Compound; Space group; Functional; Modulus of elasticity in shear [GPa]; Modulus of elasticity in tension [GPa]; Poisson's ratio; Density [g/cc]; Inverse volume compressibility [GPa]; Universal anisotropy index A^U
NaYbSiO4; Pnma; r²SCAN; 51.9; 135; 0.30; 5.38; 109; 0.12
Hf2Cr2C3; C2/m; r²SCAN; 145; 346; 0.20; 10; 188; 0.32
La2Pt4ZnSi3; P-4m2; r²SCAN; 38.9; 107; 0.38; 10.8; 147; 3.1
CrV2Te6; C2/m; r2SCAN+rVV10; 14.5; 38.2; 0.32; 6.41; 33.5; 1.4
Gd2Au2Sn; P4/mbm; r²SCAN; 34.2; 90.6; 0.33; 11.4; 87.2; 0.28
MgPtAu2; I-4m2; r²SCAN; 51.0; 138; 0.35; 15.4; 152; 0.47
Pd7InAs2; I4/mmm; r²SCAN; 41.6; 114; 0.38; 10.2; 154; 0.39
FeAl2TeO8; Cmmm; r2SCAN+U; 143; 354; 0.24; 5.33; 218; 1.2
WMo6Cr; P4/mmm; r²SCAN; 127; 327; 0.28; 11; 253; 0.23
KBiP2S7; P21/c; r2SCAN+rVV10; 12.4; 31.9; 0.29; 3.34; 24.6; 0.74
CaB2S4; P21/c; r²SCAN; 28.3; 71.7; 0.27; 2.51; 50.0; 1.2
Sr3P2O2S6; P-3m1; r²SCAN; 13.3; 35.8; 0.35; 3.10; 37.7; 2.1
La2SiO5; C2/c; r²SCAN; 44.4; 111; 0.25; 5.19; 70.5; 0.54
CaMg3In2; C2/m; r²SCAN; 21.7; 54.8; 0.27; 3.77; 38.3; 0.51
LaNi3PdGa; P2/m; r²SCAN; 55.5; 147; 0.32; 8.78; 135; 0.32
Cr3AlB4; Pmmm; r²SCAN; 194; 451; 0.16; 5.38; 222; 0.05